First-principles data

| compound | symmetry | system | method | remark | substitutional energy [eV] |
|---|---|---|---|---|---|
| 6H-FeBaO3 | P63/mmc | boron-on-oxygen substitution (site 1 of 2), on 1 of 18 sublattice sites | PBEsol | doubtful | 1.82 |